First-principles data

crystal & symmetry & system & method & remark & result & measured \\
\hline
interstitial C at the asymmetric 48.9° Σ51 (1 $\bar{4}$ 0)/($\bar{1}$0 $\bar{2}$ 7) grain boundary in bcc Mo & - & site ranked 24 of 123 from the most stable by a learned potential, 0.81 solute atoms per nm² & PBEsol & not checked against measurements & solute energy relative to that at its most favourable site in bulk Mo (negative values indicate a segregation tendency) -1.80 eV & - \\
gas-phase reaction HfCp2Cl2 + Si(OH)(CH3)(OSiH3)2 → Hf(OSi(CH3)(OSiH3)2)CpCl2 + CpH & - & second reactant: a molecular model of a silanol beside a methyl; surface modeled: a low-k organosilicate & PW6B95-D3(BJ)//ωB97X-D3(BJ) & not checked against measurements & Δ$_r$H(298 K) -19.2 kJ/mol & - \\
SiH$_2$/fluorinated α-Al$_2$O$_3$(0001) (15.3 bridging F nm⁻²) & - & coverage 0.73 per nm², intact & r²SCAN+rVV10 & not checked against measurements; at best metastable, as a reacted form is lower in r2SCAN+rVV10 & adsorption energy E$_{ads}$ (negative = exothermic) -0.32 eV & - \\
monoclinic Hf1 O4 Zr1 & Pc & H–O complex (H$_{\mathrm{i}}$–O$_{\mathrm{i}}$), polar orthorhombic phase, Hf and Zr in alternate (001) planes, charge -3, atom: O with 3 Zr at 2.06 to 2.83 Å, 1 Hf at 2.08 Å and 5 O at 2.31 to 2.61 Å, part of the defect & r²SCAN ΔSCF & such values missed their lab check & O 1s core-level shift with respect to the site-averaged pristine bulk value -1.15 eV; O 1s BE shift due to initial-state effects, relative to the pristine bulk value averaged over O sites -1.05 eV; final-state contribution to the O 1s core-level shift relative to the average over O sites in the perfect crystal -0.10 eV & - \\
gas-phase negative ion formation via e⁻ + MoCl$_3$(NH$_2$) → MoCl$_2$(NH$_2$) + Cl⁻ & - & - & PBE0-D3(BJ)//ωB97X-D3(BJ) & not checked against measurements & reaction threshold energy from thermochemistry at 0 K -0.14 eV & - \\
zinc blende Zn0.67Mg0.33O with Be on 8.33% of the cation sites & - & stress-free, one quasi-random Zn28Mg16Be4O48 cell & r²SCAN & not checked against measurements & energy difference from the wurtzite phase, E − E$_{wurtzite}$ 22.3 meV per formula unit & - \\
zinc-blende ZnS(110), with one H2S for each top Zn, a third of them split into SH and H & - & Cl atom (in Cl3Hf; bonded to Hf; one of 3 alike) of the adsorbed product of the step S-H* + HfCl4 → S-HfCl3* + HCl, coverage 0.82 per nm² & HSE06 ΔSCF on r²SCAN+rVV10 geometries & its lab check passed, but had no case like this; the surface is metastable, as it has a lower form; the product may have lower forms & Cl 2p3/2 core ionization energy (relative to the vacuum level of the surface with no adsorbate, calibrated using one experimental peak) 203.39 eV & - \\
gas-phase dissociation Mo(NtBu)2H2 → Mo(NtBu)H2 + NtBu & - & - & B2GP-PLYP-D3(BJ)//ωB97X-D3(BJ) & not checked against measurements; the double hybrid and the other functionals disagree & ΔE$_{diss}$(0 K) 5.71 eV & - \\
adsorbed IrCl3 on Ir(111) & - & - & detailed balance with unit sticking on optB88-vdW//rev-vdW-DF2 & the same calculation in rev-vdW-DF2 missed its lab check on binding energies & log10 of the desorption rate constant in s⁻¹ at 200 °C -29.2; log10 of the desorption rate constant in s⁻¹ at 300 °C -20.9; log10 of the desorption rate constant in s⁻¹ at 400 °C -15.1 & - \\
Zn/O co-substituted wurtzite Al$_{0.75}$Sc$_{0.25}$N (2.08% of cation sites Zn, 2.08% of anion sites O) & - & stress-free, one quasi-random Al35Sc12ZnN47O cell & r²SCAN+rVV10 & - & ECN of N 3.8; mean interatomic distance from N to its bonded neighbors 1.930 angstrom; ECN of O 3.3; mean interatomic distance from O to its bonded neighbors 1.955 angstrom & - \\
hydroxylated m-ZrO$_2$($\bar{1}$11) slab carrying 4.5 bridging OH per nm² & - & reaction [C4H9S]* + MoO2Cl2 → Cl* + [C4H9S]MoO2Cl at a full inhibitor layer of butanethiol (bound by BuSH + OH* → C4H9S* + H2O; 3.0 per nm²), less one molecule per cell,, 1.33 nm² cell, gas at 10 Pa & transition-state theory on ωB97M-V//r²SCAN+rVV10 & not checked against measurements; no saddle was found; the adsorbed product is only the whole precursor, with a bridging ligand; the products lie above the transition state; with estimated vibrations & lg(r$_{net}$ / s⁻¹) per site, competing pathways excluded, T = 250 °C -5.4; lg(r$_{net}$ / s⁻¹) per site, competing pathways excluded, T = 400 °C 0.4; lg(r$_{net}$ / s⁻¹) per site, competing pathways excluded, T = 550 °C 3.7 & - \\
a-InGaZnO (In:Ga:Zn = 4:2:3) & - & O atom (bonded to 1 In and 2 Ga; 3.68 Å from the defect) at an O vacancy (charge +2; the missing O was bonded to 3 In; nearest metals In at 2.3 Å, In at 2.4 Å, In at 2.7 Å, Ga at 3.0 Å and Zn at 3.1 Å) & r²SCAN & not checked against measurements; a learned potential made the glass; includes a lasting rearrangement of the glass; without the cell's charged background, about 0.2 eV higher per unit of positive charge; with the core hole its sign may differ & initial-state chemical shift of the O 1s binding energy from its mean in the defect-free film 0.08 eV; initial-state O 1s core-level binding energy shift relative to the same atom in the defect-free structure -0.14 eV & - \\
gas-phase reaction Rh(hfac)(CO)2 + H2 → RhH(CO)2 + Hhfac & - & hfac: hexafluoroacetylacetonato & r²SCAN-D4//PBE0-D3(BJ) & not checked against measurements; the saddle lies below the separated products; oxidative addition wasn't searched & apparent enthalpy barrier of the single step at 298 K, relative to infinitely separated reactants 100.9 kJ/mol & - \\
zincite (ZnO) & - & vacancy–vacancy complex (VO–VZn), charge +1, spin 1/2, about C1 symmetry, nucleus: O with 4 Zn at 1.96 to 1.98 Å, 3.02 Å from the atom with the most spin & DD-PBE0 on HSE06 geometries & - & a$_{iso}$(¹⁷O) -3.54 MHz; ¹⁷O axial hyperfine parameter b with A∥ = a + 2b -5.55 MHz; nuclear quadrupole coupling constant of ¹⁷O -0.53 MHz; Voronoi atomic spin population ρ 0.030 electrons & - \\
amorphous In-Ga-Zn oxide (In:Ga:Zn = 3:1:1) & - & In atom (bonded to 6 O; 4.00 Å from the defect) at an O vacancy holding two H (charge 0; as two H on metals; the missing O was bonded to 2 In and 2 Zn; nearest metals Zn at 1.9 Å, In at 2.2 Å, Zn at 2.5 Å, In at 2.5 Å and Zn at 3.0 Å) & r²SCAN & not checked against measurements; a learned potential made the glass; with the core hole its sign may differ & initial-state chemical shift of the In 1s binding energy from its mean in the defect-free film -0.11 eV; initial-state In 1s core-level binding energy shift relative to the same atom in the defect-free structure -0.02 eV & - \\
a-In-Ga-O (cation ratio In:Ga = 1:1) & - & In atom (neighbours O at 2.02, 2.15, 2.18, 2.18, 2.24 and 2.25 Å; nearest metal In at 3.13 Å; 5.2 Å from the defect) at an O vacancy holding one H (charge 0; as H on metal; the missing O was bonded to 3 Ga; nearest metals Ga at 1.8 Å, In at 2.0 Å, Ga at 2.7 Å, Ga at 3.3 Å and Ga at 3.4 Å) & HSE06 on r²SCAN geometries & a learned potential made the glass; this form is never the stable one in HSE06 & s contribution to the local spin moment in the PAW sphere 0.002 electrons; p component of the local spin magnetization in the PAW sphere 0.002 electrons; local d spin magnetization in the PAW sphere 0.001 electrons & - \\
a-In-Ga-O (cation ratio In:Ga = 1:2) & - & O atom (bonded to 2 In and 2 Ga; 2.97 Å from the defect) at an O vacancy holding one H (charge +1; as H on metal; the missing O was bonded to 1 In and 3 Ga; nearest metals Ga at 2.1 Å, Ga at 2.1 Å, In at 2.2 Å, Ga at 2.4 Å and Ga at 3.2 Å) & r²SCAN & such values missed their lab check; a learned potential made the glass & ¹⁷O quadrupole coupling C_Q (eQV_zz/h) 3.77 MHz; EFG asymmetry parameter η 0.54 & - \\
gas-phase reaction WSF$_2$⁻ → WF$_2$ + S⁻ & - & - & ωB97M-V//ωB97X-D3(BJ) & not checked against measurements; unsure, as CCSD(T) disagrees; a ground state's spin is unsure & E$_{diss}$ at 0 K 4.69 eV & - \\
subsurface interstitial H under the Ru(0001) surface & - & 1.7 H atoms/nm², most stable site 2.15 to 4.3 Å deep & rev-vdW-DF2 & this method missed its lab check on pure metals & incorporation energy of H with μ_H = ½ E(H$_2$) (gas-phase molecule, negative if exothermic) 0.40 eV; relative energy vs. surface H 1.01 eV & - \\
splitting of Ti(CH$_2$)Cl$_3$* into TiCl$_3$* and CH$_2$* on the C54-TiSi$_2$(111) surface with silicon as the outermost layer & - & - & harmonic transition-state theory on optB88-vdW//rev-vdW-DF2 & the same calculation in rev-vdW-DF2 missed its lab check on barriers & lg(k$_{fwd}$/s⁻¹) at 200 °C 10.0; lg(k$_{fwd}$/s⁻¹) at 300 °C 10.4; lg(k$_{fwd}$/s⁻¹) at 400 °C 10.7; log10 of the reverse rate constant in s⁻¹ at 300 °C, per site at unit coverages 9.4 & - \\
HfO$_2$ (polar orthorhombic, No. 29) doped with Gd on 6.25% of cation sites and F on 3.12% of anion sites & - & stress-free, one quasi-random Hf30Gd2O62F2 cell & LDA & not checked against measurements & mean high-frequency relative permittivity 5.05 & - \\
supported Ir_4 cluster on bare m-HfO$_2$($\bar{1}$11) & - & unreacted with the surface & HSE06+D3(BJ)//r²SCAN+rVV10 & the same calculation in r2SCAN+rVV10 missed its lab check & energy of the heaped or upright form less the flat-lying form -0.48 eV & - \\
gas-phase dissociative electron attachment e⁻ + YCp2 → YCp⁻ + Cp & - & - & r²SCAN-D4//ωB97X-D3(BJ) & not checked against measurements & reaction threshold energy from thermochemistry at 0 K 3.54 eV & - \\
two-atom system of uncharged Au and Bi in free space & - & lowest electronic state found, relative to the separate atoms & scalar-relativistic CCSD(T) & not checked against measurements; lacks spin-orbit coupling, which matters here & interaction potential at an internuclear distance of 2 Å 2.491 eV; interaction potential at an internuclear distance of 2.2 Å -0.737 eV; interaction potential at an internuclear distance of 2.4 Å -1.875 eV & - \\
Si(001)-2×1 with all other surface sites capped by H & - & band of the wag of SiH2 bonded to two Si (mixed with the twist of SiH2 bonded to two Si; one mode per cell) at the reacting site after the step Si2H6(g) → Si2H5* + H* (at the two atoms of one dimer (bare Si and bare Si)), 2.4 nm² cell & r²SCAN+rVV10 & not checked against measurements; this method's intensities are noisy on Si and Ge, and weak ones by twofold or more; the product may have lower forms & infrared intensity per cell for polarization perpendicular to the surface 38 km/mol & - \\
clean Si(001)-(2×1) surface, ε$_{xx}$ = ε$_{yy}$ = −3.0% & - & reaction Bi (second layer) + Si (top layer) → Bi (top layer) + Si (second layer) (direct exchange between the top two layers; the two bonded atoms swap places directly, with no adatom or vacancy to help), 2.22 nm² cell & r²SCAN+rVV10 & - & zero-point correction to the activation barrier (from an intermediate) -0.02 eV; ΔZPE of reaction 0.02 eV & - \\
a-InGaZnO (In:Ga:Zn = 5:1:6) & - & O atom (bonded to 1 In and 3 Zn; 2.92 Å from the defect) at an O vacancy holding one H (charge +1; as H on metal; the missing O was bonded to 2 In and 2 Zn; nearest metals Zn at 2.0 Å, In at 2.3 Å, Zn at 2.4 Å, In at 2.5 Å and Zn at 2.9 Å) & LAK on r²SCAN geometries & such values missed their lab check; a learned potential made the glass & ¹⁷O quadrupole coupling C_Q (eQV_zz/h) 1.46 MHz & - \\
diamond (C) & - & Mg substitutional (MgC), in its lowest form at each charge & HSE06 & - & ΔE$_{form}$ at ε$_{vol}$ = -1.5% (hydrostatic), q = -2, E$_F$ at VBM 496 meV; ΔE$_{form}$ at ε$_{vol}$ = +1.5% (hydrostatic), q = -2, E$_F$ at VBM -489 meV; ΔE$_f$ at -2% biaxial strain in the (001) plane, lowest-energy defect orientation, q = -2, E$_F$ = E$_{VBM}$ 850 meV; ΔE$_f$ at +2% biaxial strain in the (001) plane, lowest-energy defect orientation, q = -2, E$_F$ = E$_{VBM}$ -1675 meV; strain-induced shift in formation energy for the lowest-energy defect orientation, uniaxial stress along [110], -1% strain, q = -2, E$_F$ = E$_{VBM}$ 176 meV; strain-induced shift in formation energy for the lowest-energy defect orientation, uniaxial stress along [110], +1% strain, q = -2, E$_F$ = E$_{VBM}$ -417 meV & - \\
orthorhombic Al6 Ru1 & Cmcm & r2SCAN structure, axes b < a < c & LAK & - & resistivity–mean free path product for transport along a, constant-λ approximation 69.4 ×10⁻¹⁶ Ω m²; resistivity–mean free path product for transport along b, constant-λ approximation 17.0 ×10⁻¹⁶ Ω m²; ρλ along the c axis at constant λ 21.9 ×10⁻¹⁶ Ω m²; resistivity scaling figure of merit ρλ (constant-λ approximation, from orientation-averaged σ) 25.3 ×10⁻¹⁶ Ω m² & - \\
alpha-Ga$_2$O$_3$ & - & substitutional H on the O site (HO) & DD-RSH-CAM + a hydrogenic model with r²SCAN's band mass & the host's gap may be too wide; this method missed its lab check & (+/0) charge transition level above the VBM 5.89 eV; (+/0) charge transition level below the CBM 0.02 eV & Ga2O3 (β, C2/m): defect level below the conduction band 20 meV, or 0.02 eV (for H, donor) \\
Si vacancy near the SiO$_2$/Si(001) interface (model 3) & - & 0.6 Å into the Si from interface 2, at a site bonded to 2 O + 2 Si & HSE06 & one site in one model; one charge is only metastable; includes a wider rearrangement of the stack; not converged with the cell's size; this method missed its lab check; includes rebonding & mass-weighted distortion ΔQ (0/-2) 7.7 amu^½ Å & - \\
6-cation-layer free-standing (10$\bar{1}$0) slab of hexagonal wurtzite GaN (P63mc) & - & bare & one-shot HSE06 on r²SCAN+rVV10 orbitals and geometries & not checked against measurements & surface energy (mean of both faces) 1.79 J m⁻²; excess energy over wurtzite bulk (P63mc) 307.9 meV per cation & - \\